DFT results

Crystal & Case & Theory & E(ε) − E(0) [meV atom⁻¹] & Half-trace of the in-plane stress tensor (compression negative) [GPa] \\
\hline
zinc-blende Si0.5Ge0.5 & -2.4% biaxial (001) strain at constant perpendicular cell length & DFT-PBE & 14.95 & -4.743 \\